Simulation summary

Calculations on Ag3PO4 in P-43m with HSE12s yield a calculated minimum vertical band gap of 3.262 eV. With GGA-PBEsol, we obtain for FeCoPt5 in R3m (+1% uniaxial strain along [0001]) an electronic DOS in a window of about ±0.2 eV centered on the Fermi energy of 0.999 states/eV per atom, a spin polarization around the Fermi energy of -22.63 %, a max. atomic spin moment ms of 2.927 μB, an energy relative to the unstrained structure of 1.203 meV atom⁻¹ and a uniaxial stress (tension positive) of 3.001 GPa. With vdW-DF-C09, we obtain for ZrIrCuIn in F-43m a V/N of 16.8 Å^3/atom. With r²SCAN, we obtain for TiTaV2C4 in C2/m (on the lattice of HfTaV2C4) an electronic DOS in a window of about ±0.2 eV centered on the Fermi energy of 0.480 states/eV per atom. With r²SCAN, we obtain for Mo2WGa3O12 in C2/m a density of 6.742 g/cc, a nearest-neighbor distance averaged over all atoms of 1.914 Å, an a of 8.687 Å, a unit-cell edge length b of 6.791 Å, a c-axis length of 7.069 Å and an angle β between the conventional lattice vectors a and c of 113.4 degrees. With LDA, we obtain for MnC4N6 in P42/mnm (remark: not the ground state) a net magnetization of 0.45 μ_B/atom. Calculations on C10H2F4O2Te in P-1 with GAM yield an average electron effective mass of 1.17 mₑ. Calculations on stannite CuMn2InSe4 (+0.5% uniaxial strain along [110]) with r2SCAN+rVV10 yield an average electron effective mass of 0.23 mₑ.